Simulation summary

| crystal | space group | case | method | result |
|---|---|---|---|---|
| orthorhombic MgZn$_{2}$O$_{3}$ | C222$_{1}$ | (1 1 0) facet, 8.6 Å slab | DFT-r2SCAN | E$_{vac}$ − E$_{CBM}$ 4.5 eV |
| tetragonal NaLi$_{2}$AgI$_{4}$ | I$\bar{4}$2m | (1 0 0) facet, 9.9 Å slab | DFT-PBEsol | calculated E$_{gap}$ 2.5 eV |